{"formula": "Cu", "sg": "Fm-3m", "case": "substitutional Bi (BiCu)", "xc": "RPBE + defect scattering theory", "residual resistivity in the dilute limit [μΩ cm per at.%]": 4.73}
{"formula": "reaction [Ge(C6H4O2)(OH)2(H2O)](aq) ⇌ [Ge(C6H4O2)(OH)3]⁻(aq) + H⁺(aq)", "case": "ligand, in any protonation state: catecholate", "xc": "PBE0-D3(BJ)/SMD//B3LYP-D4 with no outer waters and a literature proton hydration energy", "remark": "the same calculation in ωB97M-V/SMD missed its lab check; the method's mean absolute error on like measurements is 4.1 log units", "pKa at 25 °C": 2.1}
{"formula": "InP", "sg": "F-43m", "case": "ordered alloy formed by replacing 1 out of every 4 In atoms with Ga, charge-neutral In3GaP4 cell with P-43m symmetry, sheared on the (111) plane in the [11-2] direction, remaining stresses relaxed to zero", "xc": "PBEsol", "true shear stress (at 21% shear strain) [GPa]": 3.88, "true shear stress (at 24.5% shear strain) [GPa]": 4.14, "true shear stress (at 28% shear strain) [GPa]": 4.31, "true shear stress (at 31.5% shear strain) [GPa]": 4.36, "true shear stress (at 35% shear strain) [GPa]": 4.31, "true shear stress (at 38.5% shear strain) [GPa]": 4.13}
{"formula": "monoclinic HfO2(001) after fluorination, with 7.6 F atoms/nm² in bridge sites", "case": "surface Hf atom (bonded to 4 O and 2 F, and to Cl of the adsorbate; 0.9 Å below the adsorbate-free surface's top heavy atom) beside reacted SiMe3Cl (split into C3H9Si (on O) and Cl (on Hf)), adsorption density 0.95 nm⁻²", "xc": "PBEsol ΔSCF on r2SCAN+rVV10 geometries", "remark": "its lab check passed, but had no case like this; one of several forms of this termination; the surface is metastable, as it has a lower form; its calibration, in a metal, may not carry over; other products may be lower; less sure for a transition metal in a compound", "core-level Hf 4f7/2 binding energy (from the vacuum level of the adsorbate-free surface, calibrated to one measured line) [eV]": 22.60}
{"formula": "reaction Ti(cyclo[CCHCHCHCH])* → Ti* + cyclo[CCHCHCHCH]* on Si-terminated C54-TiSi2(111) precovered with 2.2 Ti(Cp) per nm²", "case": "in-plane cell area 1.82 nm²", "xc": "RPBE//rev-vdW-DF2", "remark": "this method puts whole depositions too far uphill; the program warned about an electronic state", "reaction energy (each species adsorbed separately) [eV]": 1.60}
{"formula": "subsurface interstitial C under the Al/Co-terminated CoAl(110) surface", "case": "1.5 C atoms/nm², most stable site up to 2.15 Å deep", "xc": "BEEF-vdW on rescaled rev-vdW-DF2 geometries", "remark": "the same calculation in rev-vdW-DF2 missed its lab check on pure metals", "absorption energy (C taken from gaseous CH4 minus 2 H2, negative if exothermic) [eV]": 2.58, "energy relative to C on the surface [eV]": 0.76}
{"formula": "aqueous cleavage of the Si-O bond of Si(OH)-O at a corner of the cage Si4O6, whose other corners bear H (a cluster model of SiO2) by F⁻", "case": "3 extra explicit H2O, [etchant] = 1 M, associative pathway", "xc": "B3LYP-D4/C-PCM", "remark": "this method missed its lab check", "Gibbs energy rise at 25 °C (between the two points that set ωB97M-V's barrier) [kJ/mol]": 31.6}
{"formula": "isolated Mo adatom on H-covered Ru(0001) (1 ML H, fcc sites)", "case": "including reactions with the surface", "xc": "PBEsol", "remark": "the same calculation in r2SCAN+rVV10 missed its lab check; it reacts with the surface, and a lower structure may well be missing", "binding energy against the free atom (positive if bound) [eV]": 4.54}
{"formula": "Cu2O(100) with bridging OH at an areal density of 5.6/nm², standing in for copper's native oxide", "case": "reaction O-H* + Ru(acac)2(CO)2 → O-Ru(acac)(CO)2* + Hacac (Ru(acac)2(CO)2 = bis(acetylacetonato)dicarbonylruthenium), 1.43 nm² supercell, gas pressure 10 Pa", "xc": "transition-state theory on r2SCAN+rVV10", "remark": "this method missed its lab check on sticking probabilities; a higher saddle may lie on the way; an unconfirmed saddle; from a constrained structure, not a true saddle", "Arrhenius activation energy of the reaction from the adsorbed state (250 °C) [eV]": 1.18, "log10 of the prefactor of the reaction from the adsorbed state in s⁻¹ (250 °C)": 11.5, "log10 of the rate constant of the reaction from the adsorbed state in s⁻¹ (250 °C)": 0.2, "log10 of the reverse rate constant in s⁻¹ (250 °C)": 3.4, "log10 of the reaction probability per collision (250 °C)": -9.1}
{"formula": "gas-phase electron-impact dissociative ionization BiI3 + e⁻ → I⁺ + BiI2 + 2e⁻", "xc": "B2GP-PLYP-D3(BJ)//ωB97X-D3(BJ)", "remark": "not checked against measurements", "thermochemical threshold energy at 0 K [eV]": 12.24}
{"formula": "isolated system of one neutral copper atom and one neutral silver atom", "case": "CM-frame energies, classical scattering off the repulsive wall of the lowest electronic state found", "xc": "scalar-relativistic MP2", "remark": "not checked against measurements", "momentum-transfer cross section (at 100 eV) [Å²]": 4.25}
{"formula": "gaseous Cu(acac)(py)", "case": "acac: acetylacetonato, py: pyridine", "xc": "PBE0-D3(BJ)", "shortest Cu-O distance (centre to ligand) [Å]": 1.865, "longest Cu-O distance (centre to ligand) [Å]": 2.144, "Cu-N distance (centre to ligand) [Å]": 1.891, "intrinsic atomic orbital charge on the central Cu [e]": 0.66, "Bader charge on the central Cu [e]": 0.67}
{"formula": "diamond cubic Si", "sg": "Fd-3m", "case": "Ge on Si's site next to interstitial C, charge +1, spin 1/2, about Cs symmetry, nucleus: C with 3 Si at 1.77 to 1.85 Å, part of the defect and with the most spin", "xc": "r2SCAN on HSE06 geometries", "remark": "sensitive to the k-mesh", "net spin on the atom (in its Voronoi cell) [electrons]": 0.533}
{"formula": "a-Al2O3 slab with 7.2 surface OH per nm²", "case": "reaction O-H* + HfCl4 → O-HfCl3* + HCl at a full inhibitor layer of aniline (bound by aniline + OH* → C6H6N* + H2O; 4.5 per nm²), less one molecule per cell,, A = 1.11 nm² per cell", "xc": "rev-vdW-DF2//r2SCAN+rVV10", "remark": "not checked against measurements; one patch of a glass that a learned potential made; the slab has a lower form", "reaction energy (from the separated reactants to the separated products) [eV]": -0.45}
{"formula": "SiGe (F-43m) with Sb on 3.12% of the Ge sites (7.3×10²⁰ cm⁻³)", "case": "ordered alloy, periodic array of neutral dopants, at the undoped r2SCAN lattice, no spin-orbit coupling", "xc": "LAK on r2SCAN geometries", "remark": "the same calculation in HSE06 missed its lab check", "theoretical change in the band gap (undoped host with as many electrons in jellium) [eV]": -0.003, "optical effective mass (undoped host with as many electrons in jellium) [m_e]": 0.376, "unscreened plasma energy (undoped host with as many electrons in jellium) [eV]": 1.64}
{"formula": "Al vacancy on Al-terminated θ-CuAl2(110)", "case": "lowest-energy surface reconstruction found within the (1×1) cell", "xc": "PBEsol + transition-state theory with r2SCAN vibrations", "remark": "the same calculation in r2SCAN missed its lab check on pure metals' adatoms; the path runs obliquely to this direction", "log10 of the defect's own diffusion coefficient in cm²/s at 300 °C (along [1-11])": -9.2, "log10 of the surface mass-transport diffusivity δD in cm³/s at 100 °C (along [1-11], stoichiometric crystal)": -27.8, "log10 of the surface mass-transport diffusivity δD in cm³/s at 300 °C (along [1-11], stoichiometric crystal)": -21.8, "log10 of the surface mass-transport diffusivity δD in cm³/s at 400 °C (along [1-11], stoichiometric crystal)": -20.2}
{"formula": "surface reaction CH3C(CH)O_ads → CH3C(C)O_ads + H_ads on single-crystal Ni(111)", "xc": "harmonic transition-state theory on optB88-vdW//rev-vdW-DF2", "remark": "the same calculation in rev-vdW-DF2 missed its lab check on barriers", "log10 of the forward rate constant in s⁻¹ (200 °C)": 7.4, "log10 of the forward rate constant in s⁻¹ (300 °C)": 8.5, "log10 of the forward rate constant in s⁻¹ (400 °C)": 9.2, "log10 of the backward rate constant in s⁻¹ (300 °C, per site at unit coverages)": 7.9}
{"formula": "gas-phase dissociative electron attachment e⁻ + ZrCl2(OtBu) → ZrCl(OtBu)⁻ + Cl", "xc": "PBE0-D3(BJ)//ωB97X-D3(BJ)", "remark": "not checked against measurements", "thermochemical threshold energy at 0 K [eV]": 4.46}
{"formula": "amorphous gallium zinc oxide with an atomic Ga:Zn ratio of 1:5", "case": "Zn atom (bonded to 4 O; 3.88 Å from the defect) at an O vacancy (charge +2; the missing O was bonded to 1 Ga and 3 Zn; nearest metals Zn at 2.3 Å, Zn at 2.4 Å, Ga at 2.7 Å, Zn at 2.7 Å and Zn at 3.2 Å)", "xc": "HSE06 on r2SCAN geometries", "remark": "such values missed their lab check; a learned potential made the glass", "quadrupole coupling C_Q of ⁶⁷Zn [MHz]": -22.6}
{"formula": "the gas-phase dissociative electron attachment e⁻ + TiBr4 → TiBr3 + Br⁻", "xc": "ωB97M-V//ωB97X-D3(BJ)", "remark": "not checked against measurements; unsure, as CCSD(T) disagrees", "thermochemical threshold energy at 0 K [eV]": -0.39}
{"formula": "AlN", "case": "P replacing Al (PAl), charge -3, spin 1/2, about C1 symmetry, nucleus: Al with 4 N at 1.85 to 1.90 Å, 5.64 Å from the atom with the most spin", "xc": "HSE06", "remark": "this charge is never the stable one; rough, as it's sensitive to the k-mesh; the isotropic part lacks core polarization", "isotropic ²⁷Al hyperfine coupling a [MHz]": 9.46, "axial ²⁷Al hyperfine coupling b (A∥ = a + 2b) [MHz]": 0.27}
{"formula": "Al3Zr", "sg": "I4/mmm", "case": "randomly distributed O interstitials, Strukturbericht D023, 2.9 defects/100 lattice sites", "xc": "PBEsol", "density of states at the Fermi level [states/(eV atom)]": 0.29}
{"formula": "ordered Hf0.5Zr0.5O2", "sg": "Pc", "case": "Ag hopping between interstitial positions, an ordered alloy, path: the lowest for long-range travel along one line, charge +2", "xc": "r²SCAN", "remark": "a rival form or path lies close; not checked against measurements", "migration volume (positive if pressure raises the barrier) [Å³]": 3.9}
{"formula": "5-layer stack of MoS2 in AbA BcB AbA BcB CaC stacking", "case": "sites labeled bottom to top, uppercase for anions and lowercase for cations", "xc": "LDA", "remark": "not checked against measurements", "mean electrostatic potential at layer 2's atoms minus layer 1's (from the bottom) [mV]": -66.5, "mean electrostatic potential at layer 3's atoms minus layer 2's (from the bottom) [mV]": 78.3, "mean electrostatic potential at layer 4's atoms minus layer 3's (from the bottom) [mV]": -80.8, "mean electrostatic potential at layer 5's atoms minus layer 4's (from the bottom) [mV]": -96.4}